Calculated properties

Mg<sub>2</sub>LaPt<sub>2</sub> (space group I4/mmm)
functional: SCAN+rVV10
atomic volume: 20.6 Å³/atom